First-principles data

At the HSE06 level, tetragonal Cu1 Rh5 (P4/mmm, No. 123) (at 4 GPa) shows a min. optical phonon freq. at Γ (imag. as negative) of 92.19 cm-1.